Computed values

[r2SCAN] Ni at the Σ13 (31-40)[0001] symmetric tilt grain boundary in hcp Ru, substituting for Ru 2.5 Å from the boundary plane, one solute atom per 0.83 nm² (remark: this method missed its lab check): solute segregation energy, referenced to a substitutional site in bulk Ru (negative values favour segregation) = -0.09 eV
[r2SCAN] S at the Ru(0001)/TiN(111) coincidence interface with N-terminated TiN, substituting for Ru 1.4 Å from the interface plane, one solute atom per 1.01 nm², matched at 16:13 surface cells, rotated by 13.9°, TiN strained by 0.3% and 0.3% (remark: not checked against measurements; an idealized interface, with no sites tried inside the TiN): solute segregation energy, referenced to a substitutional site in bulk Ru (negative values favour segregation) = -1.88 eV
[PBEsol] Cl segregated to the coincidence interface between Ru(0001) and O-terminated alpha-quartz SiO₂(0001), one solute atom per 0.82 nm², matched at 13:4 surface cells, rotated by 13.9°, SiO2 strained by -0.9% and -0.9% (remark: not checked against measurements; an idealized interface, with no sites tried inside the SiO2; a lower, rearranged form isn't counted; may depend strongly on the coverage): E_seg at the most favorable segregation site, relative to a substitutional site in bulk Ru (negative if bound) = -3.60 eV
[PBEsol] Cr segregated to the coincidence interface between Ru(0001) and Ta-terminated TaN(0001) in the WC structure, one solute atom per 1.01 nm², matched at 16:13 surface cells, rotated by 13.9°, TaN strained by 2.2% and 2.2% (remark: not checked against measurements; an idealized interface, with no sites tried inside the TaN): E_seg at the most favorable segregation site, relative to a substitutional site in bulk Ru (negative if bound) = -0.07 eV